Compound; Symmetry; Functional; Highest polar LO phonon frequency [cm^-1]
tetragonal AlO6SbZr; P4_2nm; DFT (r2SCAN); 808
rhombohedral PdPt3S8; R-3m; r2SCAN and r2SCAN+rVV10; 333
monoclinic cadmium metaphosphate; C2/c; DFT (r2SCAN); 1360
tetragonal barium yttrium tantalate; I4/m; DFT (r2SCAN); 691
triclinic Mn2O8P2Sr; P-1; r2SCAN+U and HSE06; 1177
orthorhombic boron thiophosphate; I222; r2SCAN and r2SCAN+rVV10; 747
Na6Be8O11; P-1; DFT (r2SCAN); 1161
tetragonal sodium octafluoroprotactinate(V); I4/mmm; DFT (r2SCAN); 516